Within r²SCAN, Nb-site W (WNb) in Nb₃Ga₂C (niobium gallium carbide) (P4₁32) (1 in 12) is found to have a substitutional energy of 1.24 eV.
In₃Ga₂P₄Sb (Cm) was studied in HSE06, where its calculated minimum direct band gap equals 1.067 eV.
Within PBEsol, intermetallic Y₅Cd (P4/mmm) is found to have an elastic stiffness constant C33 of 62.05 GPa, an elastic stiffness constant C44 of 34.12 GPa, a Hill-averaged Poisson ratio of 0.276, an isotropic aggregate V_P of 3.822 km/s, a speed of sound (shear waves, polycrystal) of 2.125 km/s and a θ_D from elastic constants of 229.2 K.
Within MACE-MPA-0 (machine-learned potential), AlGa₃Ti₂O₁₀ (aluminum gallium titanium oxide) (Cm) is found to have a formation energy per atom of -2.61 eV atom⁻¹.
Rb₂TeSe₂ (Cmc2₁) was studied in HSE06, where its formation energy per atom equals -0.91 eV atom⁻¹.
Within r²SCAN, Cd₂HgSSe₂ (P3m1) is found to have a directional harmonic mean hole mass ⟨1/m_h*⟩⁻¹ of 0.131 m₀.
Within HSE12, In-site Tl (TlIn) in LaInPo₂ (Amm2) (1 in 6) is found to have a calculated maximum gap around the Fermi energy of 0.506 eV and a calculated E_LUMO − E_HOMO of 0.506 eV.
Within r²SCAN, a neutral vacancy on the Te sublattice (VTe) (5-fold site) in Sc₄AsTe₄ (C2/m) (27-atom cell) is found to have an average outward displacement of the defect's nearest neighbors of 0.052 Å and a greatest distance moved by any host atom of 0.092 Å.
Within r²SCAN, Ti substituting for Pd in A15 V3Pd (Pm-3n) (1 in 8) is found to have a DOS within ~0.4 eV of E_F of 1.146 states/eV per atom.
ScGa11Ge6O30 (P1) was studied in MACE-MPA-0 (machine-learned potential), where its mean atomic volume equals 11.6 Å3/atom.
When SiO2 (amorphous) is measured, the mean surface energy is 0.259 J/m² (296 K, surface enthalpy, dried precipitated silica gel, heat of solution calorimetry). The (1 0 0) facet of stishovite (SiO₂) (P4₂/mnm) (6.3 Å film) was studied in r²SCAN, where its γ_surf equals 1.37 J/m2.
Within r²SCAN+SOC, the (11-20) surface of TiPd2In (P63/mmc) (8.7 Å film) is found to have a work function Φ of 4.17 eV.
As substituting for Ge (site 3 of 5) in Ge5Si2C (Pm) (1 in 20) was studied in PBEsol (remark: doubtful: a missing or small moment may come from starting with too little spin, or none), where its DOS within ~0.4 eV of E_F equals 0.181 states/eV per atom.
Within PBEsol, a neutral vacancy on the Be sublattice (VBe) in BeO (beryllium oxide) (Pm3̄n) (48-atom cell, O-rich) is found to have an E_f of 2.73 eV.
Within r²SCAN, Sr-site La (LaSr) in Sr₂RhPt₃Si₄ (strontium rhodium platinum silicide) (P4̄m2) (1 in 8) is found to have a substitutional energy of -1.04 eV.
As substituting for Se in a sheet of HgTeSe2 (1 in 24) was studied in HSE12, where its E_vac − E_VBM equals 6.06 eV.
ordered HfTe₁.₂₅S₀.₇₅ (Cm) was studied in r²SCAN+D3(BJ), where its formation energy per atom equals -1.30 eV atom⁻¹.
The (110) surface of TaRuAu (I4mm) (11.7 Å film) was studied in HSE06 (remark: doubtful: it includes the strain energy of another functional's geometry), where its γ_surf equals 2.24 J/m2.
Within HISS, the (1 0 0) facet of K₂PdS₂ (potassium palladium sulfide) (Immm) (7.2 Å film) is found to have an electron affinity of 1.89 eV.
Within optB86b-vdW, a neutral vacancy on the In sublattice (VIn) (next to 12 Sr) in Sr₇In₃O₂ (strontium indium oxide) (P2/m) (24-atom cell) is found to have a DOS within ~0.4 eV of E_F of 0.401 states/eV per atom.
Ru-site Fe (FeRu) in Sr₃CoRuO₆ (strontium cobalt ruthenium oxide) (R3̄c) (1 in 4) was studied in r²SCAN+rVV10, where its substitutional energy equals -0.90 eV.
Within PBEsol, intermetallic Hf₃ZrTa₄Nb₄ (Cm) is found to have a DOS within ~0.4 eV of E_F of 1.285 states/eV per atom and a mixing energy relative to HfTaNb and ZrTaNb in the P3m1 structure of 0.062 meV per atom.
Within r²SCAN+SOC, intermetallic TiNb₂Ga₂ (P4/mbm) is found to have a DOS within ~0.4 eV of E_F of 0.727 states/eV per atom.
Within LDA, the (0 1 0) facet of high-pressure orthorhombic FeP₄ (10.1 Å film) is found to have a work function Φ of 4.73 eV.
Within SevenNet-l3i5 (machine-learned potential), Se-site S (SSe) in Y₄AsP₂Se (P2/m) (1 in 4) is found to have a substitutional energy of -0.27 eV.
Within PBEsol, the (1 0 1) facet of La₃Ti₂N₆ (lanthanum titanium nitride) (I4/mmm) (11.6 Å film) is found to have a γ_surf of 1.26 J/m2.
intermetallic Mo₅Ag (C2/m) was studied in PBEsol, where its DOS within ~0.2 eV of E_F equals 0.649 states/eV per atom, its Voigt–Reuss–Hill shear modulus equals 95.18 GPa, its E_Hill equals 253.4 GPa, its Hill-averaged Poisson ratio equals 0.331, its isotropic aggregate V_P equals 6.003 km/s and its speed of sound (shear waves, polycrystal) equals 3.015 km/s.
A neutral vacancy on the Cd sublattice (VCd) (site 1 of 2) in CdZn₂O₃ (cadmium zinc oxide) (Pm) (24-atom cell) was studied in PBEsol (remark: doubtful: the moment doesn't fit the electron count, so bands are partly filled on this k-mesh), where its net spin magnetisation per cell equals 1.799 μB and its highest spin moment of any atom equals 0.345 μB.
ordered Hf₀.₅Zr₀.₅Se₃ (P1̄) was studied in r²SCAN+rVV10, where its formation energy per atom equals -1.21 eV atom⁻¹.
The (0 0 1) facet of Co₄InO₈ (cobalt indium oxide) (F4̄3m) (8.1 Å film) was studied in PET-OMat-S (machine-learned potential), where its γ_surf equals 0.63 J/m2.
Si-site Ga (GaSi) (9-fold site) in PdNi₂Si₄ (palladium nickel silicide) (R3̄m) (1 in 16) was studied in PBEsol, where its substitutional energy equals 0.01 eV.
Zr substituting for Nb in Nb2Ge (I4/mcm) (1 in 16) was studied in rev-vdW-DF2 (remark: doubtful: it includes the strain energy of another functional's geometry), where its substitutional energy equals -0.61 eV.